Simulation summary

SG4 gives MgHg4Zn2S7 [No. 44] an electron band mass of 0.07 mₑ.
r²SCAN gives In3GaTeS3 [No. 6] an electron band mass of 0.37 mₑ.